Calculated properties

We ran r²SCAN+rVV10 on MnMoSe$_4$ in P$\bar{6}$m2 and found that its average QTAIM atomic volume of Mn is 10.3 Å^3, its average QTAIM atomic volume of Mo is 14.1 Å^3 and its average QTAIM atomic volume of Se is 25.0 Å^3. When C$_{10}$H$_{10}$O$_6$ in P$\bar{1}$ is calculated with r²SCAN+rVV10, the average QTAIM atomic volume of C is 8.3 Å^3, the average QTAIM atomic volume of H is 4.9 Å^3 and the average QTAIM atomic volume of O is 15.1 Å^3. We ran r²SCAN+U+rVV10 on Cu(NO$_3$)$_2$·6H$_2$O in P$\bar{1}$ and found that its V$_{zz}$(Cu) is -23.9 ×10²¹ V/m², its η$_Q$(Cu) is 0.17, its magnitude of the Cu quadrupole coupling constant is 127 MHz and its maximum copper nuclear quadrupole resonance (NQR) frequency is 63.8 MHz. When RbNaZn2P2 in P-3m1 is calculated with r²SCAN, the conduction-band density-of-states effective mass is 0.60 mₑ, the CB effective density of states at 300 K is 1.2e+19 cm⁻³, the energy offset of the second conduction band from the first is 0.82 eV, the m$_h$ is 0.46 mₑ, the hole DOS mass m$_{dh}$ is 1.3 mₑ and the effective DOS N$_v$ (T = 300 K) is 3.7e+19 cm⁻³. When TlNpSe2F in P21/m is calculated with r²SCAN+rVV10, the number of electrons in occupied 5f states per Np atom is 3.9, the occupied Np 5f band center relative to the valence band maximum is -0.81 eV, the number of electrons in occupied 4p states per Se atom is 4.4, the occupied Se 4p band center relative to the valence band maximum is -1.67 eV, the number of electrons in occupied 2p states per F atom is 5.4 and the occupied F 2p band center relative to the valence band maximum is -5.11 eV. We ran r²SCAN on BaPd$_2$In in R$\bar{3}$m and found that its perceptual lightness L* is 74, its CIE a* is -1, its b* coordinate in CIELAB colour space is 3 and its C* is 3. When Mn$_5$Sb$_4$ in I4/m is calculated with r²SCAN, the mean Bader effective charge Q$_B$ of Mn is 0.56 e and the mean Bader effective charge Q$_B$ of Sb is -0.70 e. When Ho5O4(TeO3)2Cl3 in C2/m is calculated with r²SCAN, the hole eff. mass (b direction) is 0.75 mₑ and the m$_h$* (⊥ bc plane) is 16 mₑ.